MACE-MPA-0 (machine-learned potential) gives TaNb5C6 (tantalum niobium carbide) (P-6) a lowest zone-center optical phonon frequency (negative if imaginary) of 97.64 cm⁻¹.
PBE gives HfZrNi6B (hafnium zirconium nickel boride) (P4mm) an average DOS within approximately ±0.2 eV of the Fermi level of 0.461 states/eV per atom.
PET-OMat-S (machine-learned potential) predicts that FeCo2Ni intermetallic (P4/mmm) has an isotropic shear modulus μ (Hill approximation) of 82.69 GPa, an E_VRH of 214.1 GPa, an elastic stiffness c11 of 235.9 GPa, an elastic stiffness c12 of 150.4 GPa, an elastic stiffness c13 of 144.3 GPa and an elastic stiffness c33 of 216.8 GPa.
PBEsol gives NiCu (P-6m2) a cell volume per atom of 11 Å³ per atom.